We ran r2SCAN+rVV10 on AsBi$_{3}$Se$_{3}$Te$_{3}$ [No. 160] and found that its volume is 30.2 Å³ per atom. We ran DFT-LDA on HfTi2InC [P4/mmm] and found that its density of states within about 0.4 eV of the Fermi level is 0.743 states/eV per atom.